Calculated properties

| crystal | symmetry | functional | result |
|---|---|---|---|
| PbHgSSe | P3m1 | PBEsol | C13 37.52 GPa; C33 75.71 GPa; C44 11.94 GPa; ν_VRH 0.363; longitudinal wave speed cL in a polycrystal 2.975 km/s; S-wave velocity of the polycrystalline material 1.379 km/s |
| Mo3In | P4/mmm | HSE06 | C13 132.7 GPa; C33 229.2 GPa; C44 114.7 GPa; ν_VRH 0.284; longitudinal wave speed cL in a polycrystal 5.458 km/s; S-wave velocity of the polycrystalline material 2.998 km/s |
| LaPd2Cd | R-3m | PBEsol | C13 54.91 GPa; C33 100.5 GPa; C44 26.20 GPa; direction-averaged Drude plasma frequency 4.771 eV; in-plane Drude plasma frequency 5.391 eV; ħω_p,c 3.186 eV |
| HfAu2 | I4/mmm | LDA | C13 149.3 GPa; C33 340.6 GPa; C44 75.12 GPa; ν_VRH 0.399 |
| Sc2SnSb | R-3m | LDA | C13 63.64 GPa; C33 106.5 GPa; C44 56.84 GPa; ν_VRH 0.342; longitudinal wave speed cL in a polycrystal 4.293 km/s; S-wave velocity of the polycrystalline material 2.105 km/s |
| Mg2AsPS6 | R3 | r2SCAN+D3(BJ) | C13 6.59 GPa; C33 33.23 GPa; C44 8.59 GPa; ν_VRH 0.230 |
| VSTe | R-3m | HSE06+D3(BJ) | C13 12.59 GPa; C33 57.55 GPa; C44 22.11 GPa; maximum atom-resolved spin moment 1.709 μB; ν_VRH 0.314 |
| LaPtI | P-3m1 | rVV10 | C13 22.92 GPa; C33 39.46 GPa; C44 11.80 GPa; ν_VRH 0.345 |
| WC-type MoN | P-6m2 | r2SCAN | C13 238.1 GPa; C33 754.8 GPa; C44 128.1 GPa; ν_VRH 0.290; longitudinal wave speed cL in a polycrystal 8.225 km/s; S-wave velocity of the polycrystalline material 4.476 km/s |
| MgZn2S2Se | I-4m2 | LDA | C13 65.89 GPa; C33 93.55 GPa; C44 32.36 GPa; ν_VRH 0.357; longitudinal wave speed cL in a polycrystal 5.205 km/s; S-wave velocity of the polycrystalline material 2.452 km/s |
| SrIrZn2 | R3m | HSE12s | C13 22.39 GPa; C33 87.90 GPa; C44 13.01 GPa; ν_VRH 0.334; longitudinal wave speed cL in a polycrystal 3.536 km/s; S-wave velocity of the polycrystalline material 1.764 km/s |
| Mg3Zn3S2Te4 | P3m1 | PBEsol | C13 30.90 GPa; C33 87.87 GPa; C44 11.54 GPa; ν_VRH 0.347; longitudinal wave speed cL in a polycrystal 3.982 km/s; S-wave velocity of the polycrystalline material 1.926 km/s |